Computed values

| crystal | symmetry | system | theory | remark | highest phonon wavenumber at q = 0 (without LO–TO splitting) [cm^-1] |
|---|---|---|---|---|---|
| CuCoWTi | Pmmm | -1% [001] uniaxial strain | HISS | without LO-TO splitting | 357 |
| LiCsSeO$_{4}$ | F$\bar{4}$3m | - | DFT (PBEsol) | without LO-TO splitting | 886 |
| Al$_{6}$Si$_{5}$ | R$\bar{3}$c | (0001) in-plane biaxial strain of -0.8% | hybrid DFT (HSE06) | without LO-TO splitting | 447 |
| PdPtIn2 | Fm-3m | - | BEEF-vdW | without LO-TO splitting | 136 |
| Ag5In | P-62m | - | hybrid DFT (HSE06) | without LO-TO splitting | 153 |
| Hg$_{2}$Li$_{2}$PSb | R3m | -1.5% [1$\bar{1}$00] uniaxial strain | DFT-LDA | without LO-TO splitting | 329 |
| Hg4CdSeTe4 | R3m | - | N12 | without LO-TO splitting | 154 |
| ordered Sr$_{0.5}$Ca$_{1.5}$Ga | P4mm | - | DFT (PBEsol) | without LO-TO splitting | 182 |
| Al$_{2}$Mo$_{5}$TiC$_{4}$ | P3m1 | - | PET-OMAD-S (machine-learned potential) | without LO-TO splitting | 684 |
| AlCuIrNb | F$\bar{4}$3m | - | PET-OMat-S (machine-learned potential) | without LO-TO splitting | 269 |
| CsHF | C2/m | - | SOGGA | without LO-TO splitting | 3958 |
| YScIrZn | F-43m | - | MACE-MPA-0 (machine-learned potential) | without LO-TO splitting | 180 |